Simulation summary

With r2SCAN+rVV10, we obtain for a film of ScRh₃ (110) on Pt₂Si (112) a work of separation of 4.39 J/m², a shortest distance across of 2.33 Å and a contact potential of -0.84 eV.
Calculations on a film of NaLuS₂ (10-14) on ThNiSn (110) with r2SCAN+rVV10 yield a work of separation of 0.87 J/m², a shortest distance across of 2.88 Å and an interface dipole of -0.28 eV.
With DFT (r2SCAN), we obtain for a largely disordered TaY gate electrode on Al₂O₃, with 2 interfacial O atoms per nm² (remark: a learned potential made the glass) a work function of the parted electrode of 3.026 eV and a unrelaxed work of separation of 3.852 J/m².
With r2SCAN+rVV10, we obtain for a film of NbTe₄ (110) on Cu₂CdSnTe₄ (101) a shortest distance across of 2.86 Å and an interface dipole of -0.97 eV.
With DFT (r2SCAN), we obtain for the MoPt₂Si₃/3C-SiC (001) contact an interface energy of 1.01 J/m².
Calculations on Ga₀.₈Mg₀.₂O₁.₄/GaN with DFT (r2SCAN) (remark: a learned potential made the glass) yield an insulator density of 4.730 g/cm³ and an insulator's optical permittivity of 3.344.
Calculations on a film of Mo₂C (010) on trigonal SiO₂ (10-10) with r2SCAN+rVV10 yield a shortest distance across of 1.83 Å.
With r2SCAN+rVV10 with HSE06 band edges, we obtain for MgSiAs₂ (001) on top of Si (100), coincidence cell 3 (remark: this method missed its lab check) a valence offset (film less substrate) of -0.50 eV and a conduction offset (film less substrate) of 0.14 eV.